First-principles data

S grain-boundary diffusion in fcc Cu along the Σ5 (310)[001] symmetric tilt boundary was studied in r²SCAN (remark: this method missed its lab check), where its energy barrier for migration along [001] of the pair formed by S on a Cu site and a Cu vacancy equals 0.58 eV, its energy barrier for migration along [1-30] of the pair formed by S on a Cu site and a Cu vacancy equals 0.72 eV, its S interstitial(cy) migration barrier along [001] equals 0.36 eV and its S interstitial(cy) migration barrier along [1-30] equals 0.98 eV.